Computed values

At the r2SCAN+rVV10 level, Sn2As in P-3m1 shows an unscreened plasma frequency along a of 8.31 eV, a plasma frequency along the b axis of 8.31 eV, a c-axis plasma frequency of 9.21 eV and a largest principal plasma frequency of 9.21 eV.
At the r2SCAN+U level, MgMnTeO6 in P312 shows a shear elastic modulus of 78 GPa and a Young's modulus of 196 GPa.
At the r2SCAN+rVV10 level, Sr2Hg4Nb3O10 in Cmmm, no. 65 shows a magnetic moment per atom of 0.00 Bohr magnetons per atom.
According to r2SCAN's bands fitted to HSE06's (with spin-orbit coupling), InAlP2 in I-42d (temperature: 300, bands: hse06, carriers: electrons, doping: 19) has a band-gap energy of the bands employed, from HSE06 with spin-orbit coupling (SOC) of 2.32 eV.
At the DFT (r2SCAN) level, ZrNi2B2C in I4/mmm, no. 139 shows a shear elastic modulus of 82 GPa and a Young's modulus of 219 GPa.
According to DD-r2SCANH with spin-orbit coupling, CdGeN2 in Pna21, no. 33 has an energy by which the lowest direct gap exceeds the band gap with the DD-r2SCANH functional of 0.00 eV.
At the DFT (r2SCAN) level, KNa3Li2AlAs3 in P-1, no. 2 shows a shear elastic modulus of 16 GPa and a Young's modulus of 39 GPa.
At the r2SCAN+rVV10 level, Sc5Bi4Te in I4/m shows a shear elastic modulus of 39 GPa and a Young's modulus of 99 GPa.
According to DFT (r2SCAN), Mn5Fe2H13 in P-1 has a shear elastic modulus of 42 GPa and a Young's modulus of 106 GPa.
According to DFT-PBEsol, Ag2BeSiO4 in I-4, no. 82 has a ρ of 5.99 g/cm3 and an E_compound − E_competing phases of 48 meV/atom.
According to r2SCAN+U, a (10-17)-oriented surface of Mo2O3 in R-3c, no. 167 has a surface formation energy of 1.87 J m-2.
At the r2SCAN+rVV10 level, CdZn3Sb2Te3 in P2221, no. 17 shows a calculated band gap of 1.18 eV.
At the r2SCANh level, Ga4Al2P4S3 in Imm2, no. 44 shows a calculated band gap of 2.69 eV.
According to DFT (r2SCAN), ThHfZr4Ge2O16 in P2, no. 3 has a magnetic moment per atom of 0.00 Bohr magnetons per atom.
According to DFT (r2SCAN), the (210) surface of α-ZrSi in Pnma has a vacuum work function of 4.13 eV.
According to Boltzmann equation in PET-MAD, on a structure that the potential relaxed and DFT didn't, La2Se3O9 in P63/m, no. 176 (temperature: 300) has an average fractional linewidth Γ/ω at T = 300 K from the phonon BTE with an ML potential of 9.08 %.
At the r2SCAN+U level, Pb2FeNbO6 in I4mm, no. 107 shows a magnetic moment per atom of 0.00 Bohr magnetons per atom.
According to r2SCAN+rVV10, AgCuGa2Te2Se2 in C2 has a volume per atom of 25.6 A^3/atom.
According to AMSET without the carriers' screening of phonons (r2SCAN's bands fitted to HSE06's, with spin-orbit coupling), Ag2ZnSiTe4 in I-42m (temperature: 600, bands: hse06, carriers: holes, doping: 19) has a hole mobility at 600 K (AMSET) of 55 cm²/(V s), a hole mobility μh at 600 K along the second-highest-mobility axis (AMSET) of 59 cm²/(V s), a Fröhlich scattering fraction for holes in the impurity-free crystal at 600 K of 94 %, a polar optical phonon scattering rate of holes in the pure crystal at 600 K of 57.0 per ps, a μh (p = 10¹⁹ cm⁻³, 600 K, AMSET) of 40 cm²/(V s) and a σ (p = 10¹⁹ cm⁻³, 600 K, AMSET) of 64 S/cm.
At the DFT (r2SCAN) level, Ta3Ge in P42/n, no. 86 shows a formation energy of -0.33 eV/atom.
According to DFT (r2SCAN), ZnAl2GeN4 in I-42m, no. 121 (temperature: 300) has a lattice thermal conductivity along the most conductive direction at 300 K (BTE, r2SCAN) of 81.30 W/m-K, an average lattice thermal conductivity κL at 300 K without isotope scattering (Boltzmann transport equation, r2SCAN) of 86.60 W/m-K, a 4ph scattering rate Γ_4ph normalised by the total rate for heat-carrying modes at 300 K (BTE with r2SCAN force constants) of 2.6 %, a phonon mean free path at which the normalized cumulative κL reaches 0.5 (BTE with r2SCAN, T = 300 K) of 327.6 nm, a lattice thermal conductivity κa at 300 K from r2SCAN BTE calculations of 81.30 W/m-K and a lattice contribution to the thermal conductivity along b at 300 K (Boltzmann transport, r2SCAN meta-GGA) of 81.30 W/m-K.
At the DFT (r2SCAN) level, Pb4TiGe3O12 in R3m, no. 160 shows a formation energy of -1.38 eV/atom.
According to DFT (r2SCAN), In6SnO7(OH)7 in P1, no. 1 has a magnetic moment per atom of 0.00 Bohr magnetons per atom.
At the DFT (r2SCAN) level, Ti3Po2O10 in Pbcn, no. 60 shows a volume per atom of 11.8 A^3/atom.